{"formula": "portlandite CaH2O2", "case": "nanosheet, 4-layer stack", "xc": "optB86b-vdW", "E_vac − E_CBM [eV]": 1.53}
{"formula": "AlAs3GaIn (11-20)", "sg": "P3m1", "case": "8.3 Å thick", "xc": "hybrid DFT (HSE06)", "E_vac − E_CBM [eV]": 3.69}
{"formula": "O2Zr", "case": "slab model of the (100) surface, ≈8 Å thick, O → Se substitution at the outermost O sites", "xc": "DFT (LDA)", "E_vac − E_CBM [eV]": 4.85}
{"formula": "O4SiTh", "case": "slab model of the (110) surface, ≈13 Å thick, O → Se substitution at the outermost O sites", "xc": "hybrid DFT (HSE06)", "E_vac − E_CBM [eV]": 3.28}
{"formula": "LiAlO2", "sg": "P41212", "case": "(001) surface, 7.9 Å film", "xc": "HSE06@PBE", "E_vac − E_CBM [eV]": 2.23}
{"formula": "Pt2SSe2Te", "sg": "P3m1", "case": "nanosheet, 1-layer", "xc": "PW91", "remark": "doubtful", "E_vac − E_CBM [eV]": 4.92}
{"formula": "wurtzite TeZn (10-10)", "sg": "P63mc", "case": "3.8 Å thick", "xc": "WC", "E_vac − E_CBM [eV]": 3.18, "measured": "TeZn (zincblende, F-43m): electron affinity 3.53 eV"}
{"formula": "PtSe2", "case": "nanosheet", "xc": "DFT (LDA)", "E_vac − E_CBM [eV]": 4.73}